Simulation summary

* ordered In₀.₇₅Ga₀.₂₅P₀.₇₅As₀.₂₅ (space group Amm2, No. 38): PBEsol formation energy -0.2 eV per atom
* Fe₂Mn₂Pd₃ (space group R3m, No. 160): MACE-MPA-0 (machine-learned potential) (remark: not the ground state) formation energy 0.1 eV per atom
* TiCuGa₂ (space group Cmcm, No. 63): PBEsol formation energy -0.3 eV per atom
* Ti₂TaSiGe₅ (space group C2, No. 5): RPA@r²SCAN formation energy -0.4 eV per atom
* MoCr₄Al (space group F4̄3m, No. 216): optPBE-vdW formation energy 0.0 eV per atom
* Sr₆ZnIn (space group Cmmm, No. 65): LDA formation energy -0.2 eV per atom
* CsS₃Br (space group R3m, No. 160): PBEsol formation energy -0.4 eV per atom
* KLuO₂ (space group P6₃/mmc, No. 194): AM05 formation energy -2.8 eV per atom
* Pt3TeSe5 (space group R3): MACE-MPA-0 (machine-learned potential) (remark: doubtful: it includes the strain energy of another functional's geometry) formation energy -0.4 eV per atom
* Sc₇P₃ (space group P6₃mc, No. 186): MS-PBEl (remark: doubtful: it includes the strain energy of another functional's geometry) formation energy -1.0 eV per atom
* Ni5Ag2Sb (space group I4/mmm): HSE06 formation energy 0.1 eV per atom
* ordered In₀.₆Ga₀.₄N (space group I4̄m2, No. 119): LDA (remark: doubtful: it includes the strain energy of another functional's geometry) formation energy -0.5 eV per atom
* CoWAs₂ (space group P6₃/mmc, No. 194): WC (remark: doubtful: it includes the strain energy of another functional's geometry) formation energy -0.1 eV per atom
* Ta₂MoPt (space group P4/mmm, No. 123): MACE-MPA-0 (machine-learned potential) formation energy -0.4 eV per atom
* VNbTaO₆ (space group P4₂nm, No. 102), FM: rSCAN (remark: doubtful: it includes the strain energy of another functional's geometry) formation energy -2.9 eV per atom
* VTi₅ZrN₇ (space group R3m, No. 160): SevenNet-l3i5 (machine-learned potential) formation energy -1.6 eV per atom
* InB4N2As3 (space group R3m): BEEF-vdW formation energy 0.2 eV per atom
* NbCu₃Al (space group Cmcm, No. 63): PBEsol formation energy -0.1 eV per atom
* Ir₂PtNi (space group I4̄m2, No. 119): optB88-vdW (remark: doubtful: it includes the strain energy of another functional's geometry) formation energy 0.0 eV per atom
* Ti₄PdCu (space group P4/mmm, No. 123): r²SCAN formation energy -0.3 eV per atom
* MoSeTe (space group P1̄, No. 2): r²SCAN+D3(BJ) (remark: doubtful: it includes the strain energy of another functional's geometry) formation energy -0.5 eV per atom
* CsFe₂Sb₂ (space group I4/mmm, No. 139): PBEsol formation energy -0.1 eV per atom
* HfTa2N (space group Cmc21): OFR2 (remark: doubtful: it includes the strain energy of another functional's geometry) formation energy -0.8 eV per atom
* Hf₂RhCu₃Al₂ (space group P3m1, No. 156): r²SCAN+rVV10 formation energy -0.5 eV per atom